Simulation summary

1. orthorhombic Y2Zn3Si (space group Pmc2_1, No. 26): r²SCAN minimum zinc–silicon bond distance d_min 2.48 angstrom, d_NN(Zn–Zn) 2.50 angstrom, minimum yttrium–zinc bond distance d_min 2.93 angstrom
2. monoclinic MgNb2Ir3Sb3 (space group Cc, No. 9): r²SCAN minimum niobium–iridium bond distance d_min 2.59 angstrom, minimum iridium–antimony bond distance d_min 2.64 angstrom, minimum magnesium–iridium bond distance d_min 2.77 angstrom
3. tetragonal SrPtZn6 (space group P4/mmm, No. 123): r²SCAN d_NN(Zn–Zn) 2.52 angstrom, minimum platinum–zinc bond distance d_min 2.56 angstrom, minimum strontium–zinc bond distance d_min 3.33 angstrom
4. tetragonal La2MgPd2 (space group P4/mbm, No. 127): r²SCAN d_NN(Pd–Pd) 2.92 angstrom, minimum lanthanum–palladium bond distance d_min 2.98 angstrom, minimum magnesium–palladium bond distance d_min 3.09 angstrom
5. cubic Pr3Rh4Pb13 (space group Pm-3n, No. 223): r²SCAN minimum rhodium–lead bond distance d_min 2.76 angstrom, d_NN(Pb–Pb) 3.13 angstrom, minimum praseodymium–lead bond distance d_min 3.53 angstrom
6. orthorhombic Y3Zn2In9 (space group Immm, No. 71): r²SCAN d_NN(In–In) 2.87 angstrom, minimum zinc–indium bond distance d_min 2.92 angstrom, minimum yttrium–zinc bond distance d_min 3.17 angstrom, minimum yttrium–indium bond distance d_min 3.27 angstrom
7. monoclinic Cs3NpCl6 (space group C2/m, No. 12): r2SCAN+rVV10 minimum neptunium–chlorine bond distance d_min 2.73 angstrom, minimum cesium–chlorine bond distance d_min 3.32 angstrom
8. Cs2PtNpO6 (space group I4/mmm): r²SCAN minimum neptunium–oxygen bond distance d_min 1.85 angstrom, minimum platinum–oxygen bond distance d_min 1.92 angstrom, minimum cesium–oxygen bond distance d_min 3.06 angstrom
9. monoclinic Ca6S5 (space group C2/m, No. 12): r2SCAN+rVV10 minimum calcium–sulfur bond distance d_min 2.83 angstrom
10. rhombohedral Rb3Ce3TiS8 (space group R-3m, No. 166): r2SCAN+rVV10 minimum titanium–sulfur bond distance d_min 2.52 angstrom, minimum cerium–sulfur bond distance d_min 2.82 angstrom, minimum rubidium–sulfur bond distance d_min 3.29 angstrom
11. rhombohedral La3LuZr4O14 (space group R-3m, No. 166): r²SCAN minimum zirconium–oxygen bond distance d_min 2.10 angstrom, minimum lutetium–oxygen bond distance d_min 2.17 angstrom, minimum lanthanum–oxygen bond distance d_min 2.37 angstrom
12. tetragonal La5Pd2In19 (space group P4/mmm, No. 123): r²SCAN minimum palladium–indium bond distance d_min 2.81 angstrom, d_NN(In–In) 2.99 angstrom, minimum lanthanum–indium bond distance d_min 3.32 angstrom
13. La2Ir2In3 (space group C2/m): r²SCAN minimum iridium–indium bond distance d_min 2.77 angstrom, minimum lanthanum–iridium bond distance d_min 3.11 angstrom
14. TlCrH2Cl8 (space group P-1): r2SCAN+U+rVV10 minimum hydrogen–chlorine bond distance d_min 1.45 angstrom, minimum chromium–chlorine bond distance d_min 2.34 angstrom, minimum thallium–chlorine bond distance d_min 2.55 angstrom
15. Sc5Ni2PtIn2 (space group P4/mbm): r²SCAN minimum scandium–nickel bond distance d_min 2.55 angstrom, minimum scandium–platinum bond distance d_min 2.81 angstrom, minimum nickel–indium bond distance d_min 2.99 angstrom
16. Ca2Pt3AuGa4 (space group P-4m2): r²SCAN minimum platinum–gallium bond distance d_min 2.45 angstrom, minimum gold–gallium bond distance d_min 2.55 angstrom, minimum calcium–gallium bond distance d_min 3.30 angstrom
17. roubaultite (Cu2U3O8(CO3)2(OH)2·4H2O): r2SCAN+rVV10 minimum hydrogen–oxygen bond distance d_min 0.97 angstrom, minimum carbon–oxygen bond distance d_min 1.27 angstrom, minimum uranium–oxygen bond distance d_min 1.80 angstrom, minimum copper–oxygen bond distance d_min 1.93 angstrom
18. hexagonal SrPd2Al (space group P6_3/mmc, No. 194): r²SCAN minimum palladium–aluminum bond distance d_min 2.57 angstrom, minimum strontium–palladium bond distance d_min 3.24 angstrom
19. triclinic Bi6HgO4(AsO4)4 (space group P-1, No. 2): r²SCAN minimum arsenic–oxygen bond distance d_min 1.69 angstrom, minimum bismuth–oxygen bond distance d_min 2.10 angstrom, minimum mercury–oxygen bond distance d_min 2.20 angstrom
20. orthorhombic Mg14NbSn (space group Amm2, No. 38): r²SCAN d_NN(Mg–Mg) 3.03 angstrom, minimum niobium–tin bond distance d_min 3.09 angstrom
21. monoclinic HgTi2Br6 (space group C2/m, No. 12): r2SCAN+U+rVV10 minimum titanium–bromine bond distance d_min 2.54 angstrom, minimum mercury–bromine bond distance d_min 3.59 angstrom
22. Na2SbF5 (space group P212121): r²SCAN minimum antimony–fluorine bond distance d_min 2.01 angstrom, minimum sodium–fluorine bond distance d_min 2.23 angstrom
23. monoclinic RbGeClF2 (space group P2_1/m, No. 11): r2SCAN+rVV10 minimum germanium–fluorine bond distance d_min 1.83 angstrom, minimum germanium–chlorine bond distance d_min 2.40 angstrom, minimum rubidium–fluorine bond distance d_min 2.84 angstrom
24. LiHoSn (space group P63mc): r²SCAN minimum lithium–tin bond distance d_min 2.69 angstrom, minimum lithium–holmium bond distance d_min 3.09 angstrom
25. Sr2Zn4GaSn3 (space group P-4m2): r²SCAN minimum zinc–tin bond distance d_min 2.64 angstrom, minimum zinc–gallium bond distance d_min 2.71 angstrom, minimum strontium–tin bond distance d_min 3.45 angstrom
26. triclinic C22H8F8 (space group P-1, No. 2): r2SCAN+rVV10 minimum carbon–hydrogen bond distance d_min 1.08 angstrom, minimum carbon–fluorine bond distance d_min 1.33 angstrom, d_NN(C–C) 1.37 angstrom
27. trigonal CsRbNaAs (space group P-3m1, No. 164): r2SCAN+rVV10 minimum sodium–arsenic bond distance d_min 3.12 angstrom, minimum rubidium–sodium bond distance d_min 3.59 angstrom, minimum cesium–arsenic bond distance d_min 3.69 angstrom
28. monoclinic Ba4PtAu (space group C2/c, No. 15): r2SCAN+rVV10 minimum barium–platinum bond distance d_min 3.06 angstrom, minimum barium–gold bond distance d_min 3.20 angstrom
29. rhombohedral YAu2Zn (space group R-3m, No. 166): r²SCAN minimum gold–zinc bond distance d_min 2.73 angstrom, minimum yttrium–gold bond distance d_min 3.00 angstrom
30. Li2CeThTe4 (space group P2/m): r2SCAN+rVV10 minimum lithium–tellurium bond distance d_min 3.01 angstrom, minimum thorium–tellurium bond distance d_min 3.15 angstrom, minimum cerium–tellurium bond distance d_min 3.19 angstrom
31. orthorhombic CdSnSBr2 (space group Cmcm, No. 63): r2SCAN+rVV10 minimum cadmium–sulfur bond distance d_min 2.59 angstrom, minimum tin–sulfur bond distance d_min 2.66 angstrom, minimum cadmium–bromine bond distance d_min 2.84 angstrom
32. tetragonal ordered Mg0.5Zn2.5Pd2 (space group P4/mmm, No. 123): r²SCAN minimum palladium–zinc bond distance d_min 2.60 angstrom, minimum magnesium–zinc bond distance d_min 2.79 angstrom